{"compound": "Ti2Fe2CoRhAl2", "space_group": "P-4m2", "method": "r2SCAN", "mean Bader effective charge Q_B of Ti [e]": 1.41, "mean Bader effective charge Q_B of Fe [e]": -1.20, "mean Bader effective charge Q_B of Co [e]": -1.73, "mean Bader effective charge Q_B of Rh [e]": -2.31, "mean Bader effective charge Q_B of Al [e]": 1.81}
{"compound": "Na₃NpO₄(OH)₂·6H₂O", "space_group": "C2/c, no. 15", "method": "r2SCAN+rVV10", "energy above hull (E_hull) [meV per atom]": 2, "atomisation energy per atom [eV atom⁻¹]": 3.99, "density ρ [g/cc]": 3.12, "formation energy E_f calculated with spin–orbit coupling (SOC) [eV atom⁻¹]": -1.489}
{"compound": "Rh₇Sc₄Ge₆", "space_group": "Im-3m, no. 229", "method": "r2SCAN", "Sc 3d electron count per atom (filled states)": 1.8, "occupied Sc 3d band centre relative to E_F [eV]": -2.56, "Rh 4d electron count per atom (filled states)": 8.3, "occupied Rh 4d band centre relative to E_F [eV]": -2.82, "Ge 4s electron count per atom (filled states)": 1.4, "occupied Ge 4s band centre relative to E_F [eV]": -9.22}
{"compound": "SnPt₂Ca₈", "space_group": "C2/m, no. 12", "method": "r2SCAN", "average volume of calcium atoms by Bader partitioning [Å³]": 18.5, "average volume of platinum atoms by Bader partitioning [Å³]": 59.7, "average volume of tin atoms by Bader partitioning [Å³]": 67.8}
{"compound": "CsNa₃P₄O₁₂·4H₂O", "space_group": "Imm2, no. 44", "method": "r2SCAN", "m_h* along a [m₀]": 7.1}
{"compound": "Ba2Eu2BiAsO", "space_group": "I4mm", "method": "r2SCAN+rVV10", "As 4p electron count per atom (filled states)": 4.4, "occupied As 4p band centre relative to E_F [eV]": -2.31, "O 2p electron count per atom (filled states)": 4.9, "occupied O 2p band centre relative to E_F [eV]": -4.45}
{"compound": "AlMn₃", "space_group": "Pmmm, no. 47", "method": "r2SCAN", "mean atomic volume [Å^3/atom]": 13.9}
{"compound": "NpCaF₆", "space_group": "Fm-3m, no. 225", "method": "r2SCAN+U", "energy above hull (E_hull) [meV per atom]": 75, "density ρ [g/cc]": 3.75}